Simulation summary

formula  symmetry  method  lowest zone-center optical phonon frequency (negative if imaginary) [cm^-1]
cubic Cu₃V  Pm3̄m  HSE06  151.4